Calculated properties

formula; system; theory; remark; initial-state O 1s core-level binding energy shift relative to the O average in the defect-free film [eV]; O 1s binding energy shift in the initial-state approximation, relative to the same atom without the defect [eV]
In-Ga-O in the amorphous phase (In:Ga at. ratio 1:1); "O atom (bonded to 2 In and 1 Ga; 3.86 Å from the defect) at interstitial H (charge +1; as a hydroxyl; nearest metals In at 2.7 Å, In at 2.7 Å, Ga at 2.8 Å, In at 2.8 Å and In at 2.9 Å)"; r2SCAN meta-GGA; "not checked against measurements; a learned potential made the glass; includes a lasting rearrangement of the glass; without the cell's charged background, about 0.2 eV higher per unit of positive charge; with the core hole its sign may differ"; -0.68; 0.03
In-Zn-O in the amorphous phase (In:Zn at. ratio 1:5); "O atom (bonded to 1 In and 3 Zn; 2.73 Å from the defect) at an O vacancy holding two H (charge 0; as two H on metals; the missing O was bonded to 3 In; nearest metals In at 2.0 Å, In at 2.3 Å, In at 2.8 Å, Zn at 3.5 Å and Zn at 3.6 Å)"; r2SCAN meta-GGA; "not checked against measurements; a learned potential made the glass; with the core hole its sign may differ"; 0.29; -0.02
amorphous mixed oxide of indium, gallium and zinc in the atomic proportions 5:1:6; "O atom (neighbours Zn at 1.92 Å (which has 4 O), Zn at 1.99 Å (3 O), Zn at 2.09 Å (4 O); H at 2.29 Å; 1.69 Å from the defect) at an O vacancy holding one H (charge -1; as H on metal; the missing O was bonded to 1 In, 1 Ga and 2 Zn; nearest metals Zn at 1.9 Å, Ga at 1.9 Å, In at 2.2 Å, Zn at 2.3 Å and Zn at 3.4 Å)"; r2SCAN meta-GGA; "not checked against measurements; a learned potential made the glass; it may ionize in a larger cell; metals trap two of the electrons, and in HSE06 such forms are almost never as stable as charge +1; without the cell's charged background, about 0.2 eV higher per unit of positive charge; with the core hole its sign may differ"; -0.83; -0.80
amorphous mixed oxide of indium, gallium and zinc in the atomic proportions 2:1:2; "O atom (bonded to 2 In, 1 Ga and 1 Zn; 3.77 Å from the defect) at an O vacancy (charge 0; the missing O was bonded to 1 In and 2 Ga; nearest metals Ga at 1.2 Å, In at 1.9 Å, Ga at 2.1 Å, Ga at 3.3 Å and Zn at 3.4 Å)"; r2SCAN meta-GGA; "not checked against measurements; a learned potential made the glass; it may ionize in a larger cell; with the core hole its sign may differ"; 0.12; 0.02
amorphous mixed oxide of indium, gallium and zinc in the atomic proportions 4:2:3; "O atom (bonded to 3 In; 3.18 Å from the defect) at an O vacancy (charge 0; the missing O was bonded to 3 In and 1 Zn; nearest metals Zn at 1.8 Å, In at 2.1 Å, In at 2.6 Å, In at 2.7 Å and Ga at 3.1 Å)"; r2SCAN meta-GGA; "not checked against measurements; a learned potential made the glass; with the core hole its sign may differ"; -0.08; 0.18
amorphous InGaZnO4; "O atom (bonded to 2 In, 1 Ga and 1 Zn; to 1 In, 1 Ga and 1 Zn without the defect; 3.87 Å from the defect) at an O vacancy holding one H (charge -1; as H on metal; the missing O was bonded to 2 In and 2 Zn; nearest metals Zn at 1.6 Å, Zn at 2.2 Å, In at 2.3 Å, In at 2.6 Å and Zn at 3.1 Å)"; r2SCAN meta-GGA; "not checked against measurements; a learned potential made the glass; it may ionize in a larger cell; metals trap two of the electrons, and in HSE06 such forms are almost never as stable as charge +1; includes a lasting rearrangement of the glass; without the cell's charged background, about 0.2 eV higher per unit of positive charge; with the core hole its sign may differ"; 0.34; 0.07
amorphous mixed oxide of indium, gallium and zinc in the atomic proportions 3:1:1; "O atom (bonded to 3 In and 1 Ga; 3.44 Å from the defect) at an O vacancy (charge +2; the missing O was bonded to 2 In and 2 Zn; nearest metals In at 2.2 Å, In at 2.3 Å, Zn at 2.4 Å, Zn at 2.8 Å and Zn at 3.0 Å)"; r2SCAN meta-GGA; "not checked against measurements; a learned potential made the glass; without the cell's charged background, about 0.2 eV higher per unit of positive charge; with the core hole its sign may differ"; -0.13; 0.01
In-Zn-O in the amorphous phase (In:Zn at. ratio 1:1); "O atom (neighbours Zn at 1.94 Å (which has 3 O), Zn at 2.03 Å (4 O), Zn at 2.04 Å (4 O), In at 2.10 Å (5 O); 1.7 Å from the defect) at an O vacancy (charge +2; the missing O was bonded to 1 In and 3 Zn; nearest metals Zn at 2.0 Å, Zn at 2.2 Å, Zn at 2.5 Å, In at 2.6 Å and Zn at 3.4 Å)"; r2SCAN meta-GGA; "not checked against measurements; a learned potential made the glass; without the cell's charged background, about 0.2 eV higher per unit of positive charge; with the core hole its sign may differ"; 1.20; 0.97